Rb<sub>2</sub>PBr<sub>5</sub> (space group I4mm); r²SCAN; min. optical phonon freq. at Γ (imag. as negative) 26.89 cm⁻¹
BAlAs<sub>2</sub> (space group Pmm2), -1.5% biaxial strain in the (001) plane; HSE; min. optical phonon freq. at Γ (imag. as negative) 70.01 cm⁻¹
RuPb2 (space group I4/mcm); GGA-PBEsol; min. optical phonon freq. at Γ (imag. as negative) 48.08 cm⁻¹
Y6In3PN2 (space group C2/m), on the lattice of Sc6In3PN2; r²SCAN; min. optical phonon freq. at Γ (imag. as negative) 68.36 cm⁻¹